Formula; Case; Method; Remark; Result
clean (110) surface of InAs; "surface In atom (bonded to 3 As, and to N of the adsorbate; 0.2 Å below the adsorbate-free surface's top heavy atom) beside the adsorbed product of the step SiMe3(NMe2) → SiMe3* + NMe2*, adsorbate coverage of 0.64 per nm²"; HSE06 ΔSCF on r²SCAN+rVV10 geometries; "its lab check passed, but had no case like this; its calibration, in a metal, may not carry over; the product may have lower forms"; BE(In 3d5/2) relative to E_vac of the surface prior to adsorption (single-line experimental calibration) 448.62 eV
clean (100) surface of TiN; In atom (bonded to 3 Cl) of intact adsorbed InCl3, adsorbate coverage of 0.86 per nm²; RPBE ΔSCF on r²SCAN+rVV10 geometries; "its lab check passed, but had no case like this; partly dissociated, with a bond stretched by over 18%; its calibration, in a metal, may not carry over; a charge-transfer final state, so the main line may lie higher"; In 3d5/2 core-level binding energy relative to EF (calibrated against one experimental peak) 445.08 eV
clean (110) surface of InP; "surface In atom (bonded to H and 3 P; 0.1 Å below the adsorbate-free surface's top heavy atom) beside the adsorbed product of the step H2 → H* + H* (H2 dissociates at a bond to H), adsorbate coverage of 0.68 per nm²"; HSE06 ΔSCF on r²SCAN+rVV10 geometries; "its lab check passed, but had no case like this; its calibration, in a metal, may not carry over; the product may have lower forms"; BE(In 3d5/2) relative to E_vac of the surface prior to adsorption (single-line experimental calibration) 448.97 eV
bare bixbyite In2O3(111); "surface In atom (bonded to 5 O, and to O of the adsorbate; 0.8 Å below the adsorbate-free surface's top heavy atom; one of 2 alike) beside intact adsorbed HCOOH, coverage 0.56 per nm²"; HSE06 ΔSCF on r²SCAN+rVV10 geometries; "its calibration, in a metal, may not carry over; at best metastable, as a reacted form is lower; a bond of the surface opens"; BE(In 3d5/2) relative to E_vac of the surface prior to adsorption (single-line experimental calibration) 449.07 eV
clean Pd(111) surface; "In atom (in CH3In; bonded to C, and to 3 Pd of the surface) of reacted InMe3 (split into CH3In (on Pd) and 2 × CH3 (on Pd)), adsorbate coverage of 0.95 per nm²"; PBEsol ΔSCF on r²SCAN+rVV10 geometries; "its lab check passed, but had no case like this; its calibration, in a metal, may not carry over; other products may be lower"; In 3d5/2 core-level binding energy relative to EF (calibrated against one experimental peak) 443.83 eV
amorphous InGaZnO4 with a surface OH density of 6.9 nm⁻²; "surface In atom (bonded to 5 O; 3.8 Å below the adsorbate-free surface's top heavy atom) beside the adsorbed product of the step O-H* + O-AlCl2* → (O)2AlCl* + HCl (earlier: AlCl3 monomer binds at O-H and loses Cl as HCl), adsorbate coverage of 0.86 per nm²"; HSE06 ΔSCF on r²SCAN+rVV10 geometries; "its lab check passed, but had no case like this; one small patch, and a learned potential made the glass; the surface is metastable, as it has a lower form; its calibration, in a metal, may not carry over; the product may have lower forms"; BE(In 3d5/2) relative to E_vac of the surface prior to adsorption (single-line experimental calibration) 449.27 eV